formula  system  theory  remark  energy of the heaped or upright form less the flat-lying form [eV]
a 6-atom Ta cluster on a free monolayer of MoS2, with one top S in 16 missing  unreacted with the surface  rev-vdW-DF2  the same calculation in r2SCAN+rVV10 missed its lab check; rests on an intact structure that is metastable against reacting with the surface; the flat form isn't level  -1.87
Ir_6 on clean MgO(100)  unreacted adsorbed state  rev-vdW-DF2  the same calculation in r2SCAN+rVV10 missed its lab check  -1.89
5-atom Rh cluster on TiN(111) terminated by a complete NH layer at the positions of the next N layer  unreacted adsorbed state  r2SCAN+rVV10  this method missed its lab check; a lower flat form between the capping groups may have been missed; rests on an intact structure that is metastable against reacting with the surface; an idealized termination  -2.27
a 4-atom Mo cluster on graphene  unreacted with the surface  DFT (PBEsol)  the same calculation in r2SCAN+rVV10 missed its lab check  -0.79
a 2-atom Zn cluster on bare AlN(10-10)  unreacted with the surface  r2SCAN+rVV10  this method missed its lab check; the heaped form may be barely stable, or a saddle  0.52
Ta_6/h-BN monolayer  unreacted adsorbed state  DFT (PBEsol)  the same calculation in r2SCAN+rVV10 missed its lab check  -1.93
a 2-atom Ru cluster on α-cristobalite SiO2(101) with 4.9 single silanols per nm²  unreacted with the surface  rev-vdW-DF2  the same calculation in r2SCAN+rVV10 missed its lab check; rests on an intact structure that is metastable against reacting with the surface; the flat form isn't level  -0.02
monolayer MoSe2 with an adsorbed Rh_2 cluster  unreacted adsorbed state  HSE06+D3(BJ)//r2SCAN+rVV10  the same calculation in r2SCAN+rVV10 missed its lab check; rests on an intact structure that is metastable against reacting with the surface  1.34
Al_5 on Ru(0001)-(2×2)-O (0.25 ML, hcp sites)  unreacted adsorbed state  RPBE  the same calculation in r2SCAN+rVV10 missed its lab check; a larger cell may hold a lower, longer shape; rests on an intact structure that is metastable against reacting with the surface  0.80
Ta_5 on clean GaN(10-10)  unreacted adsorbed state  rev-vdW-DF2  the same calculation in r2SCAN+rVV10 missed its lab check; a larger cell may hold a lower, longer shape; rests on an intact structure that is metastable against reacting with the surface  0.55
2-atom Ta cluster adsorbed on Si(111) whose top Si atoms each carry one CH3  unreacted adsorbed state  DFT (PBEsol)  the same calculation in r2SCAN+rVV10 missed its lab check; may include a change of the surface itself; rests on an intact structure that is metastable against reacting with the surface; a lower structure may have been missed  -0.90
cluster of 4 Mo atoms on the clean β-Si3N4(0001) surface  unreacted adsorbed state  DFT (PBEsol)  the same calculation in r2SCAN+rVV10 missed its lab check; an atom lies within the surface; the surface is metastable, as it has a lower form; the flat form isn't level  -1.19
Cu_3 on clean RuAl(110)  unreacted adsorbed state  r2SCAN+rVV10  this method missed its lab check; the program warned about an electronic state; the slab's magnetism may be an artefact  1.38
Cu_3 supported on non-terminated Ge(100) with a p(2×2) buckled-dimer structure  unreacted adsorbed state  rev-vdW-DF2  the same calculation in r2SCAN+rVV10 missed its lab check; may include a change of the surface itself; an atom lies within the surface  -0.37
Ru_3 on clean TiC(100)  unreacted adsorbed state  r2SCAN+rVV10  this method missed its lab check; rests on an intact structure that is metastable against reacting with the surface  1.92
Rh(111)-supported Rh4 cluster  unreacted adsorbed state  RPBE  the same calculation in r2SCAN+rVV10 missed its lab check; its magnetic state differs between methods  0.84
Al_n cluster (n = 4) on a 4H-SiC(0001) slab with all top Si atoms singly H-terminated  unreacted adsorbed state  rev-vdW-DF2  the same calculation in r2SCAN+rVV10 missed its lab check; a larger cell may hold a lower, longer shape  0.38
α-Al2O3(0001)-supported Sb_2 cluster (bare support)  unreacted adsorbed state  rev-vdW-DF2  the same calculation in r2SCAN+rVV10 missed its lab check; the heaped form may be barely stable, or a saddle; the flat form isn't level  0.84
a 6-atom Mo cluster on Ag(111)  unreacted with the surface  r2SCAN+rVV10  this method missed its lab check; rests on an intact structure that is metastable against reacting with the surface; the program warned about an electronic state  -0.10
a 4-atom Mo cluster on Ir(111)  unreacted with the surface  r2SCAN+rVV10  this method missed its lab check; rests on an intact structure that is metastable against reacting with the surface  1.61
2-atom Pt nucleus on a W(110) substrate  unreacted adsorbed state  r2SCAN+rVV10  this method missed its lab check  4.00
3-atom Rh nucleus on a Pt(111) substrate  unreacted adsorbed state  RPBE  the same calculation in r2SCAN+rVV10 missed its lab check; the heaped form may be barely stable, or a saddle; its magnetic state differs between methods  1.59
4-atom Sb nucleus on a Ta(110) substrate  unreacted adsorbed state  RPBE  the same calculation in r2SCAN+rVV10 missed its lab check; a much lower form may have been missed  4.11
4-atom Mo nanocluster on a single-layer 1T-SnS2 nanosheet  unreacted adsorbed state  HSE06+D3(BJ)//r2SCAN+rVV10  the same calculation in r2SCAN+rVV10 missed its lab check; rests on an intact structure that is metastable against reacting with the surface; the program warned about an electronic state; the flat form isn't level  -0.94
Cu_3 on Mo(110)-(2×1)-O (0.5 ML, threefold hollow sites)  unreacted adsorbed state  DFT (PBEsol)  the same calculation in r2SCAN+rVV10 missed its lab check  1.37
a 2-atom Au cluster on bare monoclinic HfO2(-111)  unreacted with the surface  HSE06+D3(BJ)//r2SCAN+rVV10  the same calculation in r2SCAN+rVV10 missed its lab check  0.67
adsorbed gold cluster of 2 atoms on the clean Ta-terminated θ-TaN(0001) surface  unreacted adsorbed state  DFT (PBEsol)  the same calculation in r2SCAN+rVV10 missed its lab check; the heaped form may be barely stable, or a saddle  2.52
monolayer MoTe2 with an adsorbed Rh_2 cluster  unreacted adsorbed state  r2SCAN+rVV10  this method missed its lab check; an atom lies within the surface; a much lower form may have been missed  -1.33
5-atom Cu cluster on bare Si0.5Ge0.5(100), with buckled dimers (p(2×2))  unreacted adsorbed state  rev-vdW-DF2  the same calculation in r2SCAN+rVV10 missed its lab check; an atom lies within the surface; rests on an intact structure that is metastable against reacting with the surface  -0.04
cluster of 5 Ni atoms on the clean β-Mo2N(001) surface  unreacted adsorbed state  RPBE  the same calculation in r2SCAN+rVV10 missed its lab check; the flat form isn't level  0.44
monolayer WSe2 with an adsorbed Bi_6 cluster  unreacted adsorbed state  HSE06+D3(BJ)//r2SCAN+rVV10  the same calculation in r2SCAN+rVV10 missed its lab check; the program warned about an electronic state  -2.01
3-atom Ru nanocluster on a single-layer 1T-HfS2 nanosheet  unreacted adsorbed state  DFT (PBEsol)  the same calculation in r2SCAN+rVV10 missed its lab check; a much lower form may have been missed; rests on an intact structure that is metastable against reacting with the surface; the heaped form may be barely stable, or a saddle  5.52